Simulation summary

We ran B3LYP-D4/C-PCM with no outer waters on GeOF(OH)²⁻ (aq) (trig. pyramidal, 2S + 1 = 1) and found that its bond length from Ge to F is 1.992 Å, its bond length from Ge to oxo is 1.773 Å and its bond length from Ge to hydroxide is 1.970 Å.